{"formula": "TmMn2Sn2", "sg": "No. 139", "xc": "r²SCAN", "N(E) within ~0.2 eV of EF [states/eV per atom]": 0.805, "near-EF spin polarization [%]": -67.52, "maximum local spin moment [Bohr magnetons]": 3.996}